Simulation summary

| compound | symmetry | case | functional | result |
|---|---|---|---|---|
| CrRuP2(010) surface | No. 26 | film thickness 12.2 Å | PBEsol+DMFT | largest paramagnetic-state d-shell local moment at long times 0.984 μ_B; largest unscreened (instantaneous) d-shell local moment 2.124 μ_B; QP mass enhancement 1.669 |
| NiCo4(110) surface | No. 87 | film thickness 3.9 Å | PBEsol+DMFT | largest paramagnetic-state d-shell local moment at long times 1.538 μ_B; largest unscreened (instantaneous) d-shell local moment 1.856 μ_B; QP mass enhancement 3.809 |
| CoIr4 | - | slab cut parallel to the (0001) plane, roughly 11 Å in thickness, a {111} face of the cubic parent, outermost iridium substituted with ruthenium | PBEsol+DMFT | largest paramagnetic-state d-shell local moment at long times 0.669 μ_B; largest unscreened (instantaneous) d-shell local moment 1.643 μ_B; QP mass enhancement 1.476 |
| CoFeTi2Sb2 | No. 122 | neutral C at an interstitial site, simulation box of 24 atoms | PBEsol+DMFT | largest paramagnetic-state d-shell local moment at long times 0.211 μ_B; largest unscreened (instantaneous) d-shell local moment 1.707 μ_B |